Task: estimate the rev-vdW-DF2 result for Sn3O4 (P2_1/c) (under uniaxial strain of -1.5% in the [001] direction).
Answer: volume 17 Å³/atom

Q: What does r2SCAN give for SnMn4Se2Te3 (I-4m2)?
A: The calculated band gap is 0.3 eV.

Task: estimate the LDA result for PdCu2Te6 (P-31m) (+1.5% biaxial strain in the (0001) plane).
Answer: density of states within about 0.2 eV of the Fermi level 0.539 states/eV per atom

Q: What does HSE06+D3(BJ) give for C5H5BrClN (Pca2_1) (external pressure of 0.5 GPa)?
A: The mean electron mass is 2.99 m_e.